DD-PBE0 on HSE06 geometries run on 4H-SiC in P63mc, Mg on Si's site next to N on C's site, 4H polytype, charge +1, spin 1, on the hexagonal site of C and the quasi-cubic site of Si, about Cs symmetry, nucleus: C with 3 Si at 1.85 to 1.86 Å and 1 Mg at 2.14 Å, 3.4 Å from the atom with the most spin finished: ¹³C Fermi contact term a = 15.5 MHz, axial component b of the carbon-13 hyperfine tensor (A∥ = a + 2b) = 15.3 MHz, net unpaired spin inside the atomic Voronoi polyhedron = 0.327 electrons
DD-PBE0 on HSE06 geometries run on carbon in Fd-3m, #227, B–N defect pair (B_{C}–N_{C}), charge -1, spin 1/2, about Cs symmetry, nucleus: C with 4 C at 1.53 to 1.54 Å, 3.74 Å from the atom with the most spin, mean of 2 alike finished: ¹³C Fermi contact term a = 13.3 MHz, axial component b of the carbon-13 hyperfine tensor (A∥ = a + 2b) = 1.04 MHz, net unpaired spin inside the atomic Voronoi polyhedron = 0.009 electrons
PBEsol on HSE06 geometries run on h-boron nitride in P63/mmc, #194, C–C defect pair (C_{B}–C_{N}), at the measured lattice, charge -1, spin 1/2, about C2v symmetry, nucleus: C with 1 C at 1.40 Å and 2 N at 1.41 to 1.42 Å, part of the defect and with the most spin finished: ¹³C Fermi contact term a = 29.9 MHz, axial component b of the carbon-13 hyperfine tensor (A∥ = a + 2b) = 37.2 MHz, net unpaired spin inside the atomic Voronoi polyhedron = 0.306 electrons
r²SCAN on HSE06 geometries run on alpha-Al2O3 in R-3c, C on O's site next to Y on Al's site, charge +1, spin 1/2, about C1 symmetry, nucleus: C with 1 O at 1.54 Å, 3 Al at 1.98 to 2.10 Å and 1 Y at 2.49 Å, part of the defect and with the most spin (remark: a lower, rearranged state exists; in a test radical the isotropic part was over 25% off the all-electron value) finished: ¹³C Fermi contact term a = 137 MHz, axial component b of the carbon-13 hyperfine tensor (A∥ = a + 2b) = 73.3 MHz